An In atom (neighbours O at 2.13, 2.17, 2.17, 2.21 and 2.35 Å; nearest metal Zn at 3.06 Å; 2.86 Å from the defect) at interstitial H (charge +1; as a hydroxyl; nearest metals In at 2.6 Å, In at 2.6 Å, In at 2.7 Å, Ga at 2.8 Å and Ga at 2.8 Å) in amorphous InGaZnO4 of low density (5.53 g/cm³) was studied in LAK on r²SCAN geometries (remark: such values missed their lab check, which had only other elements; a learned potential made the glass; includes a lasting rearrangement of the glass), where its quadrupole coupling C_Q of ¹¹⁵In equals 268 MHz and its field-gradient asymmetry η equals 0.49.